First-principles data

O vacancy with added 2 H near the interface of amorphous Al2O3 on β-Ga2O3(-201), 1.1 Å into the β-Ga2O3 from interface 1 | r2SCAN (remark: one site in one model; the passivant doesn't stay bonded at the defect; includes a wider rearrangement of the stack; the same calculation in HSE06 missed its lab check) | transition level above valence band of β-Ga2O3 (+4/+2) 1.55 eV